Computed values

crystal; case; theory; remark; result
gas-phase ligand exchange between SiHCl3 and AlI3 to form SiHCl2I and AlClI2; -; transition-state theory with Eckart tunneling on PBE0-D3(BJ)//ωB97X-D3(BJ); not checked against measurements; "log₁₀ of the rate coefficient in cm³ molecule⁻¹ s⁻¹ at 100 °C in the high-pressure limit -21.7; log₁₀ of the rate coefficient in cm³ molecule⁻¹ s⁻¹ at 200 °C in the high-pressure limit -20.4; log₁₀ of the rate coefficient in cm³ molecule⁻¹ s⁻¹ at 300 °C in the high-pressure limit -19.5; log₁₀ of the rate coefficient in cm³ molecule⁻¹ s⁻¹ at 400 °C in the high-pressure limit -18.8"
gas-phase reaction TiF4 + CH3OH → Ti(CH3O)F3 + HF; -; transition-state theory with Eckart tunneling on PBE0-D3(BJ)//ωB97X-D3(BJ); the same calculation in ωB97M-V missed its lab check on rates; "log₁₀ of the rate coefficient in cm³ molecule⁻¹ s⁻¹ at 100 °C in the high-pressure limit -16.0; log₁₀ of the rate coefficient in cm³ molecule⁻¹ s⁻¹ at 200 °C in the high-pressure limit -15.5; log₁₀ of the rate coefficient in cm³ molecule⁻¹ s⁻¹ at 300 °C in the high-pressure limit -15.1; log₁₀ of the rate coefficient in cm³ molecule⁻¹ s⁻¹ at 400 °C in the high-pressure limit -14.8"
gas-phase ligand exchange between InF3 and BH3 to form InHF2 and BH2F; -; transition-state theory with Eckart tunneling on PW6B95-D3(BJ)//ωB97X-D3(BJ); "not checked against measurements; in ωB97M-V at 300 °C it's limited by collisions, so only an upper bound; overstated, as the saddle lies below the reactants"; "log₁₀ of the rate coefficient in cm³ molecule⁻¹ s⁻¹ at 100 °C in the high-pressure limit -9.2; log₁₀ of the rate coefficient in cm³ molecule⁻¹ s⁻¹ at 200 °C in the high-pressure limit -9.2; log₁₀ of the rate coefficient in cm³ molecule⁻¹ s⁻¹ at 300 °C in the high-pressure limit -9.1; log₁₀ of the rate coefficient in cm³ molecule⁻¹ s⁻¹ at 400 °C in the high-pressure limit -9.1"
gas-phase reaction Ru(C2H5)Cp(CO) + Si(OH)(OSiH3)3 → RuH(OSi(OSiH3)3)(C2H5)Cp(CO); "second reactant: a molecular model of a lone silanol; surface modeled: silica"; transition-state theory with Eckart tunneling on PBE0-D3(BJ)//ωB97X-D3(BJ); not checked against measurements; "log₁₀ of the rate coefficient in cm³ molecule⁻¹ s⁻¹ at 100 °C in the high-pressure limit -26.2; log₁₀ of the rate coefficient in cm³ molecule⁻¹ s⁻¹ at 200 °C in the high-pressure limit -24.4; log₁₀ of the rate coefficient in cm³ molecule⁻¹ s⁻¹ at 300 °C in the high-pressure limit -23.2; log₁₀ of the rate coefficient in cm³ molecule⁻¹ s⁻¹ at 400 °C in the high-pressure limit -22.3"
NH3 oxidative addition at the (acac)Rh fragment to form (acac)RhH(NH2) in the gas phase; acac: acetylacetonate; transition-state theory with Eckart tunneling on ωB97M-V//ωB97X-D3(BJ); "this method missed its lab check on rates; a ground state's spin is unsure; needs a change of spin, so may be far slower; may be far slower at low pressure"; "base-10 logarithm of the bimolecular rate constant in cm³ molecule⁻¹ s⁻¹ for the singlet path at 100 °C in the high-pressure limit -15.0; base-10 logarithm of the bimolecular rate constant in cm³ molecule⁻¹ s⁻¹ for the singlet path at 200 °C in the high-pressure limit -14.8; base-10 logarithm of the bimolecular rate constant in cm³ molecule⁻¹ s⁻¹ for the singlet path at 300 °C in the high-pressure limit -14.6; base-10 logarithm of the bimolecular rate constant in cm³ molecule⁻¹ s⁻¹ for the singlet path at 400 °C in the high-pressure limit -14.5"
gas-phase silylation reaction Zn(C2H5)2 + SiH4 → Zn(C2H5)(SiH3) + C2H6; -; transition-state theory with Eckart tunneling on PW6B95-D3(BJ)//ωB97X-D3(BJ); not checked against measurements; "log₁₀ of the rate coefficient in cm³ molecule⁻¹ s⁻¹ at 100 °C in the high-pressure limit -35.1; log₁₀ of the rate coefficient in cm³ molecule⁻¹ s⁻¹ at 200 °C in the high-pressure limit -30.5; log₁₀ of the rate coefficient in cm³ molecule⁻¹ s⁻¹ at 300 °C in the high-pressure limit -27.4; log₁₀ of the rate coefficient in cm³ molecule⁻¹ s⁻¹ at 400 °C in the high-pressure limit -25.2"
gas-phase reaction Ru(C2H5)Cp(CO) + SiH3OH → RuH(OSiH3)(C2H5)Cp(CO); "second reactant: a molecular model of a lone silanol, in its smallest model; surface modeled: silica"; transition-state theory with Eckart tunneling on PBE0-D3(BJ)//ωB97X-D3(BJ); not checked against measurements; "log₁₀ of the rate coefficient in cm³ molecule⁻¹ s⁻¹ at 100 °C in the high-pressure limit -26.3; log₁₀ of the rate coefficient in cm³ molecule⁻¹ s⁻¹ at 200 °C in the high-pressure limit -24.0; log₁₀ of the rate coefficient in cm³ molecule⁻¹ s⁻¹ at 300 °C in the high-pressure limit -22.5; log₁₀ of the rate coefficient in cm³ molecule⁻¹ s⁻¹ at 400 °C in the high-pressure limit -21.4"
gas-phase reaction Si(CH3)3(OCH3) + SiF(OSiH3)3 → SiF(CH3)3 + Si(OCH3)(OSiH3)3; "second reactant: a molecular model of a fluoride; surface modeled: silica"; transition-state theory with Eckart tunneling on PW6B95-D3(BJ)//ωB97X-D3(BJ); not checked against measurements; "log₁₀ of the rate coefficient in cm³ molecule⁻¹ s⁻¹ at 100 °C in the high-pressure limit -29.7; log₁₀ of the rate coefficient in cm³ molecule⁻¹ s⁻¹ at 200 °C in the high-pressure limit -27.0; log₁₀ of the rate coefficient in cm³ molecule⁻¹ s⁻¹ at 300 °C in the high-pressure limit -25.2; log₁₀ of the rate coefficient in cm³ molecule⁻¹ s⁻¹ at 400 °C in the high-pressure limit -24.0"
oxidative addition of HCl to Ir(acac)(CO)2 to form IrH(acac)Cl(CO)2 in the gas phase; acac: acetylacetonate; transition-state theory with Eckart tunneling on ωB97M-V//ωB97X-D3(BJ); "this method missed its lab check on rates; may be far slower at low pressure"; "log₁₀ of the rate coefficient in cm³ molecule⁻¹ s⁻¹ at 100 °C in the high-pressure limit -24.4; log₁₀ of the rate coefficient in cm³ molecule⁻¹ s⁻¹ at 200 °C in the high-pressure limit -22.0; log₁₀ of the rate coefficient in cm³ molecule⁻¹ s⁻¹ at 300 °C in the high-pressure limit -20.4; log₁₀ of the rate coefficient in cm³ molecule⁻¹ s⁻¹ at 400 °C in the high-pressure limit -19.3"
abstraction Ga(CH3)3(g) + CH3(g) → Ga(CH2)(CH3)2(g) + CH4(g); -; transition-state theory with Eckart tunneling on r2SCAN-D4//ωB97X-D3(BJ); -; "log₁₀ of the rate coefficient in cm³ molecule⁻¹ s⁻¹ at 100 °C in the high-pressure limit -16.1; log₁₀ of the rate coefficient in cm³ molecule⁻¹ s⁻¹ at 200 °C in the high-pressure limit -15.4; log₁₀ of the rate coefficient in cm³ molecule⁻¹ s⁻¹ at 300 °C in the high-pressure limit -14.8; log₁₀ of the rate coefficient in cm³ molecule⁻¹ s⁻¹ at 400 °C in the high-pressure limit -14.4"
gas-phase reaction B(CH3)3 + HCl → BCl(CH3)2 + CH4; -; transition-state theory with Eckart tunneling on PBE0-D3(BJ)//ωB97X-D3(BJ); the same calculation in ωB97M-V missed its lab check on rates; "log₁₀ of the rate coefficient in cm³ molecule⁻¹ s⁻¹ at 100 °C in the high-pressure limit -22.3; log₁₀ of the rate coefficient in cm³ molecule⁻¹ s⁻¹ at 200 °C in the high-pressure limit -20.4; log₁₀ of the rate coefficient in cm³ molecule⁻¹ s⁻¹ at 300 °C in the high-pressure limit -19.1; log₁₀ of the rate coefficient in cm³ molecule⁻¹ s⁻¹ at 400 °C in the high-pressure limit -18.1"
the gas-phase protolysis Pt(MeCp)(CH3)3 + HCl → Pt(MeCp)(CH3)2Cl + CH4; -; transition-state theory with Eckart tunneling on r2SCAN-D4//ωB97X-D3(BJ); the same calculation in ωB97M-V missed its lab check on rates; "log₁₀ of the rate coefficient in cm³ molecule⁻¹ s⁻¹ at 100 °C in the high-pressure limit -28.2; log₁₀ of the rate coefficient in cm³ molecule⁻¹ s⁻¹ at 200 °C in the high-pressure limit -25.1; log₁₀ of the rate coefficient in cm³ molecule⁻¹ s⁻¹ at 300 °C in the high-pressure limit -23.1; log₁₀ of the rate coefficient in cm³ molecule⁻¹ s⁻¹ at 400 °C in the high-pressure limit -21.7"
the gas-phase ligand exchange MoO2Br2 + SiH2Cl2 → MoH(O)2Br + SiHBrCl2; -; transition-state theory with Eckart tunneling on CCSD(T)//ωB97X-D3(BJ); "not checked against measurements; its basis overbinds saddles with such heavy atoms, so the barrier is probably too low"; "log₁₀ of the rate coefficient in cm³ molecule⁻¹ s⁻¹ at 100 °C in the high-pressure limit -30.0; log₁₀ of the rate coefficient in cm³ molecule⁻¹ s⁻¹ at 200 °C in the high-pressure limit -26.9; log₁₀ of the rate coefficient in cm³ molecule⁻¹ s⁻¹ at 300 °C in the high-pressure limit -24.9; log₁₀ of the rate coefficient in cm³ molecule⁻¹ s⁻¹ at 400 °C in the high-pressure limit -23.4"
gas-phase oxidative addition Ru(C2H5)Cp(CO) + CH4 → RuH(C2H5)(CH3)Cp(CO); -; transition-state theory with Eckart tunneling on ωB97M-V//ωB97X-D3(BJ); "this method missed its lab check on rates; a lower saddle may exist; may be far slower at low pressure"; "log₁₀ of the rate coefficient in cm³ molecule⁻¹ s⁻¹ at 100 °C in the high-pressure limit -23.8; log₁₀ of the rate coefficient in cm³ molecule⁻¹ s⁻¹ at 200 °C in the high-pressure limit -21.5; log₁₀ of the rate coefficient in cm³ molecule⁻¹ s⁻¹ at 300 °C in the high-pressure limit -20.0; log₁₀ of the rate coefficient in cm³ molecule⁻¹ s⁻¹ at 400 °C in the high-pressure limit -18.9"
vapor-phase conversion of Mo(CO)5 into MoH(SiH3)(CO)5 via SiH4 oxidative addition; -; transition-state theory with Eckart tunneling on PW6B95-D3(BJ)//ωB97X-D3(BJ); "the same calculation in ωB97M-V missed its lab check on rates; a far lower saddle may exist; may be far slower at low pressure"; "log₁₀ of the rate coefficient in cm³ molecule⁻¹ s⁻¹ at 100 °C in the high-pressure limit -18.8; log₁₀ of the rate coefficient in cm³ molecule⁻¹ s⁻¹ at 200 °C in the high-pressure limit -17.5; log₁₀ of the rate coefficient in cm³ molecule⁻¹ s⁻¹ at 300 °C in the high-pressure limit -16.6; log₁₀ of the rate coefficient in cm³ molecule⁻¹ s⁻¹ at 400 °C in the high-pressure limit -15.9"
gas-phase ligand exchange between Ga(CH3)3 and SiH2Cl2 to form GaH(CH3)2 and SiHCl2CH3; -; transition-state theory with Eckart tunneling on PW6B95-D3(BJ)//ωB97X-D3(BJ); not checked against measurements; "log₁₀ of the rate coefficient in cm³ molecule⁻¹ s⁻¹ at 100 °C in the high-pressure limit -26.8; log₁₀ of the rate coefficient in cm³ molecule⁻¹ s⁻¹ at 200 °C in the high-pressure limit -24.3; log₁₀ of the rate coefficient in cm³ molecule⁻¹ s⁻¹ at 300 °C in the high-pressure limit -22.7; log₁₀ of the rate coefficient in cm³ molecule⁻¹ s⁻¹ at 400 °C in the high-pressure limit -21.5"
gas-phase reaction C6H5NH2 + cyclo[OSiH2OSiH2] → C6H5NHSiH2OSiH2OH; "second reactant: a molecular model of a siloxane ring of two Si; surface modeled: silica"; transition-state theory with Eckart tunneling on PW6B95-D3(BJ)//ωB97X-D3(BJ); not checked against measurements; "log₁₀ of the rate coefficient in cm³ molecule⁻¹ s⁻¹ at 100 °C in the high-pressure limit -21.8; log₁₀ of the rate coefficient in cm³ molecule⁻¹ s⁻¹ at 200 °C in the high-pressure limit -20.4; log₁₀ of the rate coefficient in cm³ molecule⁻¹ s⁻¹ at 300 °C in the high-pressure limit -19.5; log₁₀ of the rate coefficient in cm³ molecule⁻¹ s⁻¹ at 400 °C in the high-pressure limit -18.8"
gas-phase ligand exchange Cu(P(CH3)3)(acac) + AlH3 → CuH(P(CH3)3) + AlH2(acac); acac: acetylacetonate; transition-state theory with Eckart tunneling on ωB97M-V//ωB97X-D3(BJ); "not checked against measurements; in ωB97M-V at 300 °C it's limited by collisions, so only an upper bound; overstated, as the saddle lies below the reactants"; "log₁₀ of the rate coefficient in cm³ molecule⁻¹ s⁻¹ at 100 °C in the high-pressure limit -9.4; log₁₀ of the rate coefficient in cm³ molecule⁻¹ s⁻¹ at 200 °C in the high-pressure limit -9.3; log₁₀ of the rate coefficient in cm³ molecule⁻¹ s⁻¹ at 300 °C in the high-pressure limit -9.3; log₁₀ of the rate coefficient in cm³ molecule⁻¹ s⁻¹ at 400 °C in the high-pressure limit -9.2"
vapor-phase conversion of Ru(CO)4 into RuHCl(CO)4 via HCl oxidative addition; -; transition-state theory with Eckart tunneling on CCSD(T)//ωB97X-D3(BJ); "the same calculation in ωB97M-V missed its lab check on rates; part of the path wasn't followed, so the barrier may be higher; overstated, as the saddle lies below the reactants; may be far slower at low pressure; its basis overbinds saddles with such heavy atoms, so the barrier is probably too low"; "log₁₀ of the rate coefficient in cm³ molecule⁻¹ s⁻¹ at 100 °C in the high-pressure limit -12.0; log₁₀ of the rate coefficient in cm³ molecule⁻¹ s⁻¹ at 200 °C in the high-pressure limit -12.3; log₁₀ of the rate coefficient in cm³ molecule⁻¹ s⁻¹ at 300 °C in the high-pressure limit -12.4; log₁₀ of the rate coefficient in cm³ molecule⁻¹ s⁻¹ at 400 °C in the high-pressure limit -12.5"
gas-phase reaction Mo(CO)5 + HOSiH2OSiH2OH → MoH(OSiH2OSiH2OH)(CO)5; "second reactant: a molecular model of a pair of neighbouring silanols; surface modeled: silica"; transition-state theory with Eckart tunneling on r2SCAN-D4//ωB97X-D3(BJ); "not checked against measurements; a proton relay through the neighboring OH wasn't searched, and can be far lower"; "log₁₀ of the rate coefficient in cm³ molecule⁻¹ s⁻¹ at 100 °C in the high-pressure limit -24.0; log₁₀ of the rate coefficient in cm³ molecule⁻¹ s⁻¹ at 200 °C in the high-pressure limit -22.3; log₁₀ of the rate coefficient in cm³ molecule⁻¹ s⁻¹ at 300 °C in the high-pressure limit -21.1; log₁₀ of the rate coefficient in cm³ molecule⁻¹ s⁻¹ at 400 °C in the high-pressure limit -20.2"
gas-phase ligand exchange between PtCl2(CO)2 and BH3 to form PtHCl(CO)2 and BH2Cl; -; transition-state theory with Eckart tunneling on ωB97M-V//ωB97X-D3(BJ); "not checked against measurements; overstated, as the saddle lies below the reactants"; "log₁₀ of the rate coefficient in cm³ molecule⁻¹ s⁻¹ at 100 °C in the high-pressure limit -12.1; log₁₀ of the rate coefficient in cm³ molecule⁻¹ s⁻¹ at 200 °C in the high-pressure limit -12.3; log₁₀ of the rate coefficient in cm³ molecule⁻¹ s⁻¹ at 300 °C in the high-pressure limit -12.5; log₁₀ of the rate coefficient in cm³ molecule⁻¹ s⁻¹ at 400 °C in the high-pressure limit -12.6"
the gas-phase addition MoO2Br2 + BCl3 → MoO(BCl2O)Br2Cl; -; transition-state theory with Eckart tunneling on PBE0-D3(BJ)//ωB97X-D3(BJ); "not checked against measurements; may be far slower at low pressure"; "log₁₀ of the rate coefficient in cm³ molecule⁻¹ s⁻¹ at 100 °C in the high-pressure limit -16.4; log₁₀ of the rate coefficient in cm³ molecule⁻¹ s⁻¹ at 200 °C in the high-pressure limit -16.2; log₁₀ of the rate coefficient in cm³ molecule⁻¹ s⁻¹ at 300 °C in the high-pressure limit -16.0; log₁₀ of the rate coefficient in cm³ molecule⁻¹ s⁻¹ at 400 °C in the high-pressure limit -15.9"
gas-phase abstraction Ru(PhEt)(chd) + H → Ru(cyclo[C(CH2CH2)CHCHCHCHCH])(chd) + H2; PhEt: ethylbenzene, chd: 1,3-cyclohexadiene; transition-state theory with Eckart tunneling on PBE0-D3(BJ)//ωB97X-D3(BJ); not checked against measurements; "log₁₀ of the rate coefficient in cm³ molecule⁻¹ s⁻¹ at 100 °C in the high-pressure limit -14.5; log₁₀ of the rate coefficient in cm³ molecule⁻¹ s⁻¹ at 200 °C in the high-pressure limit -13.8; log₁₀ of the rate coefficient in cm³ molecule⁻¹ s⁻¹ at 300 °C in the high-pressure limit -13.2; log₁₀ of the rate coefficient in cm³ molecule⁻¹ s⁻¹ at 400 °C in the high-pressure limit -12.8"
gas-phase reaction WCl5 + Si(OOH)(OSiH3)3 → W(OOSi(OSiH3)3)Cl4 + HCl; "second reactant: a molecular model of a hydroperoxide; surface modeled: silica"; transition-state theory with Eckart tunneling on r2SCAN-D4//ωB97X-D3(BJ); "not checked against measurements; strong spin-orbit coupling is left out"; "log₁₀ of the rate coefficient in cm³ molecule⁻¹ s⁻¹ at 100 °C in the high-pressure limit -15.1; log₁₀ of the rate coefficient in cm³ molecule⁻¹ s⁻¹ at 200 °C in the high-pressure limit -15.4; log₁₀ of the rate coefficient in cm³ molecule⁻¹ s⁻¹ at 300 °C in the high-pressure limit -15.5; log₁₀ of the rate coefficient in cm³ molecule⁻¹ s⁻¹ at 400 °C in the high-pressure limit -15.6"
the gas-phase reaction WF6 + HOSiH2OSiH2OH → W(OSiH2OSiH2OH)F5 + HF; "second reactant: a molecular model of a pair of neighbouring silanols; surface modeled: silica"; transition-state theory with Eckart tunneling on PBE0-D3(BJ)//ωB97X-D3(BJ); "not checked against measurements; a proton relay through the neighboring OH wasn't searched, and can be far lower"; "log₁₀ of the rate coefficient in cm³ molecule⁻¹ s⁻¹ at 100 °C in the high-pressure limit -22.7; log₁₀ of the rate coefficient in cm³ molecule⁻¹ s⁻¹ at 200 °C in the high-pressure limit -21.2; log₁₀ of the rate coefficient in cm³ molecule⁻¹ s⁻¹ at 300 °C in the high-pressure limit -20.2; log₁₀ of the rate coefficient in cm³ molecule⁻¹ s⁻¹ at 400 °C in the high-pressure limit -19.5"
the gas-phase protolysis MoF5 + HCl → MoClF4 + HF; -; transition-state theory with Eckart tunneling on PBE0-D3(BJ)//ωB97X-D3(BJ); the same calculation in ωB97M-V missed its lab check on rates; "log₁₀ of the rate coefficient in cm³ molecule⁻¹ s⁻¹ at 100 °C in the high-pressure limit -13.8; log₁₀ of the rate coefficient in cm³ molecule⁻¹ s⁻¹ at 200 °C in the high-pressure limit -13.7; log₁₀ of the rate coefficient in cm³ molecule⁻¹ s⁻¹ at 300 °C in the high-pressure limit -13.6; log₁₀ of the rate coefficient in cm³ molecule⁻¹ s⁻¹ at 400 °C in the high-pressure limit -13.6"
gas-phase silylation reaction Al(CH3)2Cl + SiHCl3 → Al(SiCl3)(CH3)2 + HCl; -; transition-state theory with Eckart tunneling on ωB97M-V//ωB97X-D3(BJ); not checked against measurements; "log₁₀ of the rate coefficient in cm³ molecule⁻¹ s⁻¹ at 100 °C in the high-pressure limit -37.7; log₁₀ of the rate coefficient in cm³ molecule⁻¹ s⁻¹ at 200 °C in the high-pressure limit -32.9; log₁₀ of the rate coefficient in cm³ molecule⁻¹ s⁻¹ at 300 °C in the high-pressure limit -29.7; log₁₀ of the rate coefficient in cm³ molecule⁻¹ s⁻¹ at 400 °C in the high-pressure limit -27.4"
gas-phase ligand exchange between BBr3 and SiH3N(CH3)2 to form BBr2N(CH3)2 and SiH3Br; -; transition-state theory with Eckart tunneling on ωB97M-V//ωB97X-D3(BJ); "not checked against measurements; overstated, as the saddle lies below the reactants"; "log₁₀ of the rate coefficient in cm³ molecule⁻¹ s⁻¹ at 100 °C in the high-pressure limit -11.4; log₁₀ of the rate coefficient in cm³ molecule⁻¹ s⁻¹ at 200 °C in the high-pressure limit -12.4; log₁₀ of the rate coefficient in cm³ molecule⁻¹ s⁻¹ at 300 °C in the high-pressure limit -13.0; log₁₀ of the rate coefficient in cm³ molecule⁻¹ s⁻¹ at 400 °C in the high-pressure limit -13.4"
gas-phase reaction Si(OCH3)3(CH2CH2CH3) + HOSiH2OSiH2OH → Si(OCH3)2(CH2CH2CH3)(OSiH2OSiH2OH) + CH3OH; "path: proton relay through the neighboring OH; second reactant: a molecular model of a pair of neighbouring silanols; surface modeled: silica"; transition-state theory with Eckart tunneling on r2SCAN-D4//ωB97X-D3(BJ); "not checked against measurements; the direct proton transfer may be lower"; "log₁₀ of the rate coefficient in cm³ molecule⁻¹ s⁻¹ at 100 °C in the high-pressure limit -27.2; log₁₀ of the rate coefficient in cm³ molecule⁻¹ s⁻¹ at 200 °C in the high-pressure limit -25.5; log₁₀ of the rate coefficient in cm³ molecule⁻¹ s⁻¹ at 300 °C in the high-pressure limit -24.3; log₁₀ of the rate coefficient in cm³ molecule⁻¹ s⁻¹ at 400 °C in the high-pressure limit -23.4"
the gas-phase silylation Ti(CH3)Cl3 + Si2H6 → Ti(SiH3)(CH3)Cl2 + SiH3Cl; -; transition-state theory with Eckart tunneling on PW6B95-D3(BJ)//ωB97X-D3(BJ); not checked against measurements; "log₁₀ of the rate coefficient in cm³ molecule⁻¹ s⁻¹ at 100 °C in the high-pressure limit -37.2; log₁₀ of the rate coefficient in cm³ molecule⁻¹ s⁻¹ at 200 °C in the high-pressure limit -32.5; log₁₀ of the rate coefficient in cm³ molecule⁻¹ s⁻¹ at 300 °C in the high-pressure limit -29.4; log₁₀ of the rate coefficient in cm³ molecule⁻¹ s⁻¹ at 400 °C in the high-pressure limit -27.3"
gas-phase reaction HN(CH3)2 + cyclo[OSiH2OSiH2] → CH3N(CH3)SiH2OSiH2OH; "second reactant: a molecular model of a siloxane ring of two Si; surface modeled: silica"; transition-state theory with Eckart tunneling on r2SCAN-D4//ωB97X-D3(BJ); "not checked against measurements; overstated, as the saddle lies below the reactants"; "log₁₀ of the rate coefficient in cm³ molecule⁻¹ s⁻¹ at 100 °C in the high-pressure limit -14.6; log₁₀ of the rate coefficient in cm³ molecule⁻¹ s⁻¹ at 200 °C in the high-pressure limit -14.6; log₁₀ of the rate coefficient in cm³ molecule⁻¹ s⁻¹ at 300 °C in the high-pressure limit -14.5; log₁₀ of the rate coefficient in cm³ molecule⁻¹ s⁻¹ at 400 °C in the high-pressure limit -14.4"
gas-phase ligand exchange between MoOF4 and AlH(CH3)2 to form MoH(O)F3 and Al(CH3)2F; -; transition-state theory with Eckart tunneling on ωB97M-V//ωB97X-D3(BJ) (ωB97X-V for some structures); "not checked against measurements; in ωB97M-V at 300 °C it's limited by collisions, so only an upper bound; overstated, as the saddle lies below the reactants"; "log₁₀ of the rate coefficient in cm³ molecule⁻¹ s⁻¹ at 100 °C in the high-pressure limit -9.5; log₁₀ of the rate coefficient in cm³ molecule⁻¹ s⁻¹ at 200 °C in the high-pressure limit -9.4; log₁₀ of the rate coefficient in cm³ molecule⁻¹ s⁻¹ at 300 °C in the high-pressure limit -9.4; log₁₀ of the rate coefficient in cm³ molecule⁻¹ s⁻¹ at 400 °C in the high-pressure limit -9.4"